DFT results

| formula | case | method | remark | result |
|---|---|---|---|---|
| a-SiO2 with 4.1 surface OH sites per nm² | etch step (*O)3SiF + Cl2(g) → (*O)2SiClF + *OCl (Cl2 breaking the Si-O back bond), at the Si that starts bonded to F at 1.58, O at 1.60, O at 1.61 and O at 1.63 Å, whose 1.63 Å bond breaks, 1.45 nm² cell | RPBE//r2SCAN+rVV10 | not checked against measurements; one patch of a glass that a learned potential made; one site of one small amorphous model; the reference surface relaxed to a lower form; the surface is metastable, as it has a lower form | energy of adsorption before reaction (negative = favourable) 0.17 eV; ΔE (separated reactants → product) 0.84 eV; reaction energy ΔE at the best site identified (product minus isolated reactants) 0.39 eV |
| H/Si(111) at a coverage of one H on each first-layer Si | reaction Si-H* + BCl3 → Si-BCl2* + HCl (ligand exchange on a hydrogen-ended surface), 1.15 nm² cell | HSE06-D3(BJ)//r2SCAN+rVV10 with a ωB97M-V cluster correction | not checked against measurements | pre-reaction adsorption energy (negative = energetically favorable) -0.31 eV; E_rxn (non-interacting reactants to non-interacting products) 0.57 eV; ΔE (separated reactants → adsorbed products, before desorption) 0.40 eV; desorption energy E_des of the gaseous product 0.17 eV |